{"compound": "TiCu2Ga5", "space_group": "#139", "system": "+0.5% biaxial strain parallel to (001)", "method": "DFT (PBEsol)", "N(E) within ~0.2 eV of EF [states/eV per atom]": 0.300, "energy relative to the unstrained structure [meV atom⁻¹]": 0.268, "mean in-plane stress (negative in compression) [GPa]": 0.609}
{"compound": "Cu7Pb", "space_group": "#225", "method": "DFT (PBEsol)", "N(E) within ~0.2 eV of EF [states/eV per atom]": 0.295}